Calculated properties

Sc₃GaO₆ (space group #206), NSP calculation
functional: r2SCAN+rVV10
computed band gap Eg: 3.26 eV

CsSnS₃ (space group #2)
functional: HSE06
computed band gap Eg: 2.71 eV
experiment: band gap 2.44 eV (triclinic)

LuWN3 (space group C2/c)
functional: G0W0 with spin-orbit coupling
computed band gap Eg: 3.19 eV

Cu₁₆Ga₁₅BTe₁₆S₁₆ (space group #1)
functional: r2SCANh
computed band gap Eg: 1.64 eV

SnSe₅ (space group #12)
functional: DD-RSH-CAM with spin-orbit coupling
computed band gap Eg: 0.75 eV

Li₂CaO₂ (space group #164)
functional: HSE06
computed band gap Eg: 6.39 eV

SrPb₁₅Se₁₆ (space group #229)
functional: r2SCAN+rVV10
computed band gap Eg: 0.60 eV

Sr5P8 (space group C2/m)
functional: HSE06
computed band gap Eg: 1.83 eV